formula	space group	method	cell volume per atom [Å^3/atom]
Y2Mn3Fe	C2/m	GGA-PBE	16.6
NiSb$_2$O$_6$	P4$_2$/mnm	r²SCAN	11.1